With r2SCAN, we obtain for La2Rh5B4 in Fmmm a formation enthalpy of -0.76 eV atom⁻¹.
With vdW-DF2, we obtain for ZrTiVSe6 in Cm a formation enthalpy of -1.01 eV atom⁻¹.
Calculations on MoW3Os2Te8 in P1 with r2SCAN+rVV10 (remark: doubtful: it includes the strain energy of another functional's geometry) yield a formation enthalpy of -0.17 eV atom⁻¹.
With SevenNet-0 (machine-learned potential), we obtain for MgNi5P2 in Immm a formation enthalpy of -0.49 eV atom⁻¹.
Calculations on Co5Al6 in Immm with OFR2 (remark: doubtful: it includes the strain energy of another functional's geometry) yield a formation enthalpy of -0.55 eV atom⁻¹.
Calculations on ullmannite-type IrBiSe with r2SCAN yield a formation enthalpy of -0.32 eV atom⁻¹.
With PET-OMat-S (machine-learned potential), we obtain for CdPbAsP in Cc a formation enthalpy of 0.06 eV atom⁻¹.
With PET-OMat-S (machine-learned potential), we obtain for Mg2Pd3Sn in P-3m1 a formation enthalpy of -0.69 eV atom⁻¹.
With GAM, we obtain for CsFeF4 in P4/nmm (remark: not the ground state) a formation enthalpy of -2.55 eV atom⁻¹.
With HSE06, we obtain for SrSnS2 in Cm a formation enthalpy of -1.35 eV atom⁻¹.
Calculations on TiCrP8 in C2 with r2SCAN (remark: doubtful) yield a formation enthalpy of -0.39 eV atom⁻¹.
Calculations on SrAu2Zn2 in I4/mmm with PBEsol+SOC yield a formation enthalpy of -0.50 eV atom⁻¹.
With MACE-MPA-0 (machine-learned potential), we obtain for ordered Sn0.75Ge0.25Se in P2/c a formation enthalpy of -0.37 eV atom⁻¹.
With PBEsol, we obtain for Ir3Se2Te4 in C2/m a formation enthalpy of -0.32 eV atom⁻¹.
With AM05, we obtain for CaPd4Ga6 in P-6m2 (remark: doubtful: it includes the strain energy of another functional's geometry) a formation enthalpy of -0.61 eV atom⁻¹.
With r2SCAN, we obtain for InGa6P2N2Sb3 in Cm a formation enthalpy of -0.13 eV atom⁻¹.
With PBEsol, we obtain for Sc8Si in I4/mmm a formation enthalpy of -0.13 eV atom⁻¹.
Calculations on HfZrSi4C6 in Cm with MACE-MPA-0 (machine-learned potential) yield a formation enthalpy of -0.04 eV atom⁻¹.
Calculations on PtPdSi2 in P2_1/m with r2SCAN+rVV10 (remark: doubtful: it includes the strain energy of another functional's geometry) yield a formation enthalpy of -0.63 eV atom⁻¹.
Calculations on Cs3K2AgSb2 in R-3m with r2SCAN yield a formation enthalpy of -0.56 eV atom⁻¹.
With MACE-MPA-0 (machine-learned potential), we obtain for Pd2Pt2Ni4SiGe3 in Pm a formation enthalpy of -0.47 eV atom⁻¹.
Calculations on KRb2SnPbCl8 in P-1 with MACE-MPA-0 (machine-learned potential) yield a formation enthalpy of -1.57 eV atom⁻¹.
With r2SCAN, we obtain for FrLi2As in Pmmn a formation enthalpy of -0.69 eV atom⁻¹.
With PET-MAD-S 1.6 (machine-learned potential), we obtain for RbLiHgF6 in P312 a formation enthalpy of -1.96 eV atom⁻¹.
Calculations on Sc2SSe2 in Immm with r2SCAN+rVV10 yield a formation enthalpy of -2.06 eV atom⁻¹.
Calculations on Mg2Zn3S4O in C2 with r2SCAN yield a formation enthalpy of -1.40 eV atom⁻¹.
Calculations on La18Ir3CoNi2 in P-1 with r2SCAN yield a formation enthalpy of -0.27 eV atom⁻¹.
Calculations on SrMg2O3 in Immm with PBEsol+D3 (remark: doubtful: it includes the strain energy of another functional's geometry) yield a formation enthalpy of -2.89 eV atom⁻¹.
Calculations on Ag2Cu7 in P-31m with PBEsol yield a formation enthalpy of 0.09 eV atom⁻¹.
Calculations on TiGe in Cmcm with PBEsol yield a formation enthalpy of -0.68 eV atom⁻¹.
Calculations on Ba3Zn2Sn4 in C2/m with PBEsol yield a formation enthalpy of -0.59 eV atom⁻¹.
Calculations on ordered Sn0.5Si0.5C3 in I-4 with PBEsol yield a formation enthalpy of 0.72 eV atom⁻¹.